We ran GGA-PBEsol on Cd1 Hg5 S2 Se4 (P1) and found that its alloy formation enthalpy from the Cc parent compounds Cd3SSe2 and Hg3SSe2 is 0.097 meV per atom.